Computed values

Formula; System; Method; Remark; Formed Al-O bond length in the final state (FS) [angstrom]
amorphous SiO2 with 4.1 OH per nm²; reaction O-H* + AlMe2(OiPr) → O-AlMe(OiPr)* + CH4 (first ligand exchange), 1.45 nm² cell; r2SCAN+rVV10; "one patch of a glass that a learned potential made; the reference surface relaxed to a lower form"; 1.73